Computed values

At the HISS level, low-density a-InGaZnO4 (5.24 g/cm³) with interstitial F (at a site where it rests at charge -1 as a fluoride ion, with F bonded to Ga at 1.85 Å, Zn at 2.17 Å, Fermi level at the conduction band minimum, against ½F2) (remark: a learned potential made the glass; not checked against measurements; one site in one model) shows a formation energy (charge -1) of -4.24 eV. At the r2SCAN+rVV10//rev-vdW-DF2 level, Ru(CH3C(CH2)CC(CH2)CH3)(EtCp) adsorbed on Ru(10-11) (remark: the same calculation in rev-vdW-DF2 missed its lab check; some starts fell apart, so it may be short-lived) shows a formation energy (against Ru(s), CH4(g) and H2(g)) of 11.01 eV.